Simulation summary

* Ag₃CuAl₈ (C222, No. 21), +1.6% biaxial strain in the (001) plane, other dimensions held: EAM (force field) E_strained − E_unstrained 4.589 meV per atom, average in-plane stress (tensile positive) 2.453 GPa
* ordered Hf₀.₅Ti₀.₅S₂ (P-3m1, No. 164), -1.2% uniaxial strain along [0001]: PBE+D3(BJ) E_strained − E_unstrained 0.623 meV per atom, uniaxial stress (tension positive) -0.646 GPa
* ordered WSe₁.₇₅Te₀.₂₅ (Cm, No. 8), -1.2% biaxial strain in the (100) plane: PET-OMat-S+D3(BJ) (machine-learned potential) E_strained − E_unstrained 3.852 meV per atom, average in-plane stress (tensile positive) -2.568 GPa
* ordered Hf₀.₅Zr₀.₅Se₂, free-standing 2D crystal, -1.2% uniaxial strain in its plane, at right angles to a shortest lattice vector: DFT (PBEsol) E_strained − E_unstrained 1.324 meV per atom, uniaxial stress (tension positive) -0.819 N/m
* Ba₂TiTaO₆ (P4/mmm, No. 123), -3% biaxial strain in the (001) plane, other dimensions held: SevenNet-l3i5 (machine-learned potential) E_strained − E_unstrained 34.01 meV per atom, average in-plane stress (tensile positive) -14.42 GPa
* 2H delafossite copper indium oxide, -3% biaxial strain in the (0001) plane, other dimensions held: PBE+D3 E_strained − E_unstrained 20.49 meV per atom, average in-plane stress (tensile positive) -7.968 GPa
* cubic perovskite strontium titanium oxide, -1.6% uniaxial strain along [111]: rigid-ion Morse (force field) E_strained − E_unstrained 2.973 meV per atom, uniaxial stress (tension positive) -4.945 GPa
* δ′-dititanium nitride, -3% biaxial strain in the (001) plane: optB88-vdW (remark: doubtful: it includes the strain energy of another functional's geometry) E_strained − E_unstrained 65.27 meV per atom
* VNb₂TaC₄ (R3m, No. 160), +0.5% uniaxial strain along [0001]: MACE-MPA-0 (machine-learned potential) E_strained − E_unstrained 0.319 meV per atom, uniaxial stress (tension positive) 1.892 GPa
* YSc₃O₆ (R3, No. 146), +4.5% biaxial strain in the (11-20) plane, other dimensions held: DFT (PBE) (remark: doubtful) E_strained − E_unstrained 48.77 meV per atom
* R8 elemental silicon, -1% uniaxial strain along [0001]: DFT (PBE) E_strained − E_unstrained 0.719 meV per atom, uniaxial stress (tension positive) -1.253 GPa
* orthorhombic nickel monogermanide, -3.6% biaxial strain in the (001) plane, other dimensions held: MACE-MPA-0 (machine-learned potential) E_strained − E_unstrained 38.35 meV per atom, average in-plane stress (tensile positive) -13.77 GPa
* anatase titania (I4₁/amd, No. 141), -2% biaxial strain in the (001) plane: DFT (PBEsol) E_strained − E_unstrained 7.934 meV per atom, average in-plane stress (tensile positive) -5.394 GPa
* Pb₉TiO₁₁ (P4, No. 75), -2.25% biaxial strain in the (001) plane: PET-OMat-S+D3(BJ) (machine-learned potential) E_strained − E_unstrained 5.632 meV per atom, average in-plane stress (tensile positive) -2.270 GPa
* ordered Ga₀.₁₂₅Al₀.₈₇₅As (P-4m2, No. 115), +3% biaxial strain in the (001) plane, other dimensions held: DFT (PBE) E_strained − E_unstrained 18.83 meV per atom, average in-plane stress (tensile positive) 4.011 GPa
* In2GaAlN4 (Pm), +1% uniaxial strain along [010]: PET-OMat-S (machine-learned potential) E_strained − E_unstrained 0.886 meV per atom, uniaxial stress (tension positive) 2.048 GPa